According to DFT-HSE06, Mg4IrPtAl2 (space group P-6m2, No. 187) (at a pressure of 6 GPa) has an electronic DOS in a window of about ±0.2 eV centered on the Fermi energy of 0.327 states/eV per atom.

At the HSE06+D3(BJ) level, 1T-SiTe2 (space group P-3m1, No. 164) (+1.2% uniaxial deformation along [1-100]) (remark: doubtful: the k-mesh, or the interpolation on it, may be too coarse) shows an electronic DOS in a window of about ±0.2 eV centered on the Fermi energy of 0.311 states/eV per atom.

At the DFT-HSE06 level, ReNi7 (space group Fm-3m) (remark: doubtful: the cells may be in different spin or electronic states, so their differences needn't come from the stated change) shows an electronic DOS in a window of about ±0.2 eV centered on the Fermi energy of 0.216 states/eV per atom, a spin polarization ratio near the Fermi energy of 80.48 % and a largest atomic spin magnetic moment of 1.390 μ_B.

At the DFT-PBEsol level, Ta4Mo2C3 (space group P3m1, No. 156) shows an electronic DOS in a window of about ±0.2 eV centered on the Fermi energy of 0.347 states/eV per atom.

According to SOGGA11, V7Ru (space group I4/mmm, No. 139) (uniaxial [001] strain of -4.5%, laterally clamped) has an electronic DOS in a window of about ±0.2 eV centered on the Fermi energy of 1.115 states/eV per atom, a strain energy of 28.80 meV atom⁻¹ and a tension-positive uniaxial stress of -14.47 GPa.

At the DFT-r2SCAN level, InGa3N3Sb (space group Cm, No. 8) ((001)-plane biaxial strain: +1.2%) (remark: doubtful) shows an electronic DOS in a window of about ±0.2 eV centered on the Fermi energy of 0.156 states/eV per atom and a strain energy of 1.202 meV atom⁻¹.

At the MS-B86bl level, K2NbCl2Br4 (space group C2/m) shows an electronic DOS in a window of about ±0.2 eV centered on the Fermi energy of 1.056 states/eV per atom.

At the DFT-r2SCAN level, Hf4MoC2N3 (space group I4mm, No. 107) shows an electronic DOS in a window of about ±0.2 eV centered on the Fermi energy of 0.356 states/eV per atom.

According to HSEsol, CaLaRu4Ge4 (space group P4/mmm, No. 123) has an electronic DOS in a window of about ±0.2 eV centered on the Fermi energy of 0.315 states/eV per atom.

According to LAK, Ga3BiTe2 (space group I4/mmm) has an electronic DOS in a window of about ±0.2 eV centered on the Fermi energy of 0.368 states/eV per atom.

According to DFT-HSE06, IrPtNiGa (space group P4/nmm) has an electronic DOS in a window of about ±0.2 eV centered on the Fermi energy of 0.230 states/eV per atom, a spin polarization ratio near the Fermi energy of -10.14 % and a largest atomic spin magnetic moment of 1.268 μ_B.

At the DFT (LDA) level, ZrHf2Zn3 (space group P4/mmm, No. 123) (at the lattice parameters of ZrTi2Zn3) shows an electronic DOS in a window of about ±0.2 eV centered on the Fermi energy of 0.219 states/eV per atom.

According to DFT-r2SCAN, ReTe2 (space group P-6m2) has an electronic DOS in a window of about ±0.2 eV centered on the Fermi energy of 0.678 states/eV per atom.

At the rMS-RPBEl level, alpha-Pt2Si (uniaxial [110] strain of +2%, laterally clamped) shows an electronic DOS in a window of about ±0.2 eV centered on the Fermi energy of 0.270 states/eV per atom, an average v_F of 9.702 10⁵ m/s, a strain energy of 8.223 meV atom⁻¹ and a tension-positive uniaxial stress of 8.196 GPa.

At the DFT-PBEsol level, ZrMn2P2 (space group I4/mmm, No. 139) shows an electronic DOS in a window of about ±0.2 eV centered on the Fermi energy of 0.809 states/eV per atom.

According to BLYP, MgPdAu6 (space group I4/mmm, No. 139) ((001)-plane biaxial strain: -2.4%) has an electronic DOS in a window of about ±0.2 eV centered on the Fermi energy of 0.277 states/eV per atom.